First-principles data

Q: What does r²SCAN+rVV10 give for the band of the antisymmetric Mo-Cl stretch of Cl bonded to Mo (the higher in wavenumber of 2 such; one mode per cell) at the reacting site after the step O-MoCl4* + SiH4 → O-MoHCl3* + SiH3Cl (earlier: MoCl5 binds at O-H and loses Cl as HCl) on α-cristobalite SiO2(101) with 4.9 single silanols per nm² (1.6 nm² cell) (remark: the product may have lower forms)?
A: The d$_{avg}$ of the bonds involved in the stretching mode is 2.281 Å.

Task: estimate the GGA-PBEsol result for the band of the Si-N stretch of NH2 bonded to Si (3 modes per cell) at the reacting site after the step N-H* + HfBr4 → N-HfBr3* + HBr on β-Si$_3$N$_4$(0001) with NH$_2$ and NH coverages of 6.0 and 6.0 nm⁻² (1.5 nm² cell) (remark: the product may have lower forms).
Answer: d$_{avg}$ of the bonds involved in the stretching mode 1.734 Å

Q: What does GGA-PBEsol give for the band of the C-C stretch of CH3 bonded to C (mixed with the C-C stretch of CH bonded to two C; the higher in wavenumber of 2 such; 2 modes per cell) at the reacting site after the step Si-H* + Ir(acac)3 → Si-Ir(acac)2* + Hacac on Si(100)-(2×1), with one H on each dimer atom (1.2 nm² cell) (remark: the product may have lower forms)?
A: The d$_{avg}$ of the bonds involved in the stretching mode is 1.497 Å.